DFT results

the reaction CCHCCHCHO* → CCHCCHCO* + H* on Ru(0001) was studied in rev-vdW-DF2 (remark: this method missed its lab check), where its activation barrier relative to the adsorbed reactant equals 0.17 eV.